MoV5 (Cmmm, no. 65)
functional: HSE06
calculated band gap: 0.00 eV

CoMn4PdV6 (I4/mmm, no. 139)
functional: MS-B86bl
magnetic moment: 0.14 μB/atom

CaHfO3 (R-3, no. 148)
functional: PBEsol
static dielectric constant: 13.9

Cl3Cs2FH2 (Fmm2, no. 42), uniaxial [100] strain of +1.2%
functional: r2SCAN
volume: 28.3 Å³/atom

Ga4InSb5 (R3m, no. 160), pressurized to 6 GPa
functional: r2SCAN
lattice constant a: 4.256 Å
lattice constant c: 52.33 Å
density: 6.084 g/cm³
mean distance to the nearest neighbour: 2.589 Å
shortest distance from Ga to its first shell of neighbours: 2.566 Å
longest distance from Ga to its first shell of neighbours: 2.594 Å

LiMgY2 (P4mm, no. 99)
functional: r2SCAN
resistivity times mean free path, ρλ (in the basal plane): 13.29 10⁻¹⁶ Ω m²
resistivity times mean free path, ρλ (along c): 20.03 10⁻¹⁶ Ω m²

AlGa5N3P3 (P3m1, no. 156)
functional: PET-MAD-S 1.6 (machine-learned potential)
elastic constant C44: 59.58 GPa
Poisson's ratio (Hill average): 0.260
Vickers hardness (empirical estimate): 10.06 GPa
longitudinal speed of sound in a polycrystal: 6.718 km/s
transverse speed of sound in a polycrystal: 3.829 km/s
elastic Debye temperature: 507.6 K

AcCuO6Te (P312, no. 149), applied [11-20]–[0001] shear of +1.2%
functional: PBEsol+SOC
largest spin moment on one atom: 0.887 μB
largest orbital moment on one atom, in size: 0.080 μB